{"formula": "Ba2Ir4In13", "sg": "Cmc21", "xc": "r2SCAN", "electrons per atom (filled shells, Ba 5p)": 5.9, "band centre from the Fermi level (filled shells, Ba 5p) [eV]": -13.86, "electrons per atom (filled shells, Ir 5d)": 8.2, "band centre from the Fermi level (filled shells, Ir 5d) [eV]": -2.56, "electrons per atom (filled shells, In 5s)": 1.1, "band centre from the Fermi level (filled shells, In 5s) [eV]": -5.71}
{"formula": "SrIr2Sn2", "sg": "P4/nmm", "xc": "r2SCAN", "field gradient Vzz (Sr) [×10²¹ V/m²]": 1.94, "field gradient's asymmetry (Sr)": 0.00, "quadrupole coupling size (Sr) [MHz]": 14.3, "highest NQR line (Sr) [MHz]": 2.38}